GGA-PBEsol predicts that a (100)-cut slab of ZrPd₂Zn₂ (thickness ≈ 11 Å, indices referred to the ordered cell, Ni substituted for the outermost Pd) has a work function Φ of 4.49 eV.
r2SCANh gives Zn-site Li in ZnSiN₂ (space group I4̄2d) (1 out of 8) a calculated widest band gap in the vicinity of the Fermi level of 4.043 eV, a calculated ε(lowest unoccupied) − ε(highest occupied) of 0.000 eV, a net spin magnetization integrated over the cell of 1 Bohr magnetons and a highest spin magnetic moment among all atomic sites of 0.162 Bohr magnetons.
GGA-PBEsol predicts that YPdBi₂ (space group P4/nmm) has an a-axis lattice constant of 4.577 angstrom, a lattice constant c of 9.304 angstrom, a calculated density of 10.45 g/cm^3, an average nearest-neighbor distance ⟨dNN⟩ of 2.987 angstrom and a separation of the closest pair of atoms of 2.795 angstrom.
r²SCAN predicts that Si substituting for Ga (site 1 of 3) in Mg2CuGa8 (space group Cmmm) (1 in 24) has a substitutional energy of 0.72 eV.
GGA-PBEsol gives a neutral Hf interstitial in Li2CaHfF8 (space group I-4) (24-atom cell, from the pure elements) an E_f of 5.62 eV.
HSE predicts that a neutral Rh-on-Cu antisite in RhCu (space group I41/amd) (32-atom cell, Cu-rich) (remark: doubtful: it includes the strain energy of another functional's geometry) has an E_f of -0.21 eV.
r²SCAN predicts that CoNi4Ag3 (space group Cmmm) has a magnetization M of 0.54 μ_B/atom.
r²SCAN gives Si-site Mn in HfPtSi (space group Pnma) (1 out of 8) an a-axis lattice constant of 6.573 angstrom, a unit-cell edge length b of 3.901 angstrom, a lattice constant c of 7.558 angstrom, an average distance from the dopant site to its 9 nearest neighbors of 2.682 angstrom and a ΔV/V (per-atom volumes) of 0.935 %.
r²SCAN gives Ba-site Sr (site 1 of 2) in Ba₄La₃YTe₈ (space group R3̄m) (1 out of 8) a DOS near EF (about ±0.4 eV) of 0.524 states/eV per atom.
r²SCAN gives Ti₃Nb₂ (space group I4/mmm) a DOS near EF (about ±0.2 eV) of 1.625 states/eV per atom.
GGA-PBEsol gives S substituting for O (next to 2 Cu) in Ba2CuO3 (space group Immm) (1 in 15) a substitutional energy of 2.26 eV.
sX-LDA gives BaWO4 (space group C2/c) a calculated widest band gap in the vicinity of the Fermi level of 5.895 eV and a calculated ε(lowest unoccupied) − ε(highest occupied) of 5.895 eV.